First-principles data

AuHg2AlSe4 (I-42m) / PET-OMat-S (machine-learned potential) / Voigt–Reuss–Hill shear modulus 16.52 GPa / VRH Young's modulus 44.53 GPa / C11 62.75 GPa / C12 42.14 GPa / C13 42.27 GPa / C33 60.03 GPa
ordered MoSe1.5Te0.25S0.25 (P1) / r²SCAN+D3(BJ)-ATM / density of states N(E) averaged over approximately EF ± 0.4 eV 0.252 states/eV per atom